Computed values

ZnPb$_2$SeTe$_2$ (P-3m1); GGA-PBE (remark: without LO-TO splitting); highest phonon wavenumber at q = 0 (without LO–TO splitting) 136 1/cm
perovskite calcium hafnate, biaxially strained by +1.5% in the (100) plane, cell otherwise fixed; HSE06@PBE; calculated direct band gap 6.398 eV
Mn$_2$Se$_3$ (R-3c), using the Mn$_2$S$_3$ cell parameters; GGA-PBEsol; total magnetic moment per atom 0.00 μ_B/atom
Al$_7$Ag$_3$Co$_4$ (P3m1); EAM (force field) (remark: doubtful: it relaxed to a cell whose proportions differ from the given one's by over 8%; without LO-TO splitting); highest phonon wavenumber at q = 0 (without LO–TO splitting) 306 1/cm
ordered NiGe$_{0.25}$Si$_{0.75}$ (Pm); PET-OMat-S (machine-learned potential); K$_0$ 156 GPa
ordered Sc$_{0.125}$Ga$_{0.125}$Al$_{0.75}$N (Pm); PET-OMAD-S (machine-learned potential) (remark: without LO-TO splitting); highest phonon wavenumber at q = 0 (without LO–TO splitting) 797 1/cm
GeTaVS$_6$, 2D form; DFT-LDA; calculated direct band gap 0.373 eV
SnSi$_{11}$ (P3m1); GGA-PBEsol; volume per atom 21.0 A^3/atom
rutile-type vanadium(II) fluoride; MACE-MPA-0 (machine-learned potential) (remark: without LO-TO splitting); highest phonon wavenumber at q = 0 (without LO–TO splitting) 424 1/cm
YFe$_2$Si$_2$ (I4/mmm); GGA-PBEsol; average DOS within approximately ±0.2 eV of the Fermi level 0.886 states/eV per atom; isotropically averaged Drude plasma energy 3.893 eV; basal-plane Drude plasma energy ħω_p 3.372 eV; Drude plasma energy ħω_p along the c axis 4.767 eV; product of resistivity and electron mean free path, averaged over directions 11.06 10⁻¹⁶ Ω m²; ab-plane ρ × λ 13.38 10⁻¹⁶ Ω m²
ordered Mg$_{0.5}$Zn$_{0.5}$O (R-3m), uniaxially strained by -2% along [0001]; r²SCAN; lowest ω$_{opt}$(Γ) (< 0 if imaginary) 118.8 1/cm; ε$_∞$ (isotropic average) 3.747; orientationally averaged refractive index in the long-wavelength limit 1.936; refractive index difference n$_e$ − n$_o$ -0.044
LaCuOSe (lanthanum copper oxyselenide) (P4/nmm); SCAN; calculated direct band gap 1.887 eV; vs experimental value: band gap = 2.8 eV (direct)
BiPd (Cmc21), +0.5% biaxial strain in the (001) plane; GGA-PBE; maximum first-shell Pd–neighbour separation r$_{max}$ 3.311 Å; perpendicular strain ε$_⊥$ along the (001) normal -0.592 %
Mg3ZnO4 (Pm-3m), +2% biaxial strain in the (001) plane; DFT-LDA; calculated direct band gap 2.862 eV
Ge3Si5 (P3m1), -1.5% biaxial strain in the (0001) plane; Tersoff (force field) (remark: without LO-TO splitting); highest phonon wavenumber at q = 0 (without LO–TO splitting) 530 1/cm
AlGaInSb$_3$ (Imm2), uniaxially strained by +0.5% along [001]; PET-MAD-S 1.6 (machine-learned potential); volume per atom 31.1 A^3/atom